Computed values

K3ReO5 in P3121; r2SCAN meta-GGA; E_hull 0.0 meV per atom; crystal binding energy relative to isolated atoms 4.69 eV atom⁻¹; mass density 4.10 g cm⁻³; formation enthalpy with spin-orbit coupling -1.982 eV atom⁻¹